| crystal | symmetry | case | theory | result |
|---|---|---|---|---|
| TiGeF6 | Fm-3m | (210) surface | r2SCAN | ionization potential 7.9 eV |
| Na2MgGeTe4 | I-42m | - | HSE06 | calculated least direct gap 0.95 eV |